DFT results

Task: estimate the r2SCAN+D3(BJ) result for C52H46Se4 (space group P-1).
Answer: E_f 0.00 eV per atom

Q: What does HSE06 give for monoclinic La₃AsS₃ (space group P2₁/m)?
A: The computed bandgap is 0.81 eV.

Q: What does TPSS give for orthorhombic Mn₂B (space group Fddd)?
A: The density of states within about 0.4 eV of the Fermi energy is 0.984 states/eV per atom.

Task: estimate the PBEsol result for tetragonal Ba₄Rh₂AgAuN₂ (space group P4/mmm) (ordered P4/mmm structure with 100% unlike-atom pairs).
Answer: average volume per atom 24.1 Å³/atom

Task: estimate the MGGAC result for Hf4NiPd7Sn4 (space group P-43m).
Answer: density of states within about 0.4 eV of the Fermi energy 0.381 states/eV per atom

Task: estimate the SCAN result for tetragonal Mg₄CuGa (space group I422).
Answer: computed bandgap 0.00 eV

Q: What does HSE06 give for trigonal GaBP₂ (space group P3m1)?
A: The computed lowest direct band-gap energy E_dir is 1.237 eV.

Task: estimate the SevenNet-l3i5+D3(BJ) (machine-learned potential) result for monoclinic K₂Na₃Br₅ (space group C2/m).
Answer: average volume per atom 30.1 Å³/atom